Compound, Symmetry, Case, Method, Surface energy γ [J m-2]
(100) orthorhombic CaPtGe surface, "Imm2, No. 44", 6.5 Å thin film, r²SCAN, 1.16